## pre-reaction complex of the gas-phase ligand exchange MoH$_2$Cl$_3$ + AlH$_3$ → MoH$_3$Cl$_2$ + AlH$_2$Cl, multiplicity = 2
ωB97X-D3(BJ) results
net spin population on the first reactant's atoms: 0.99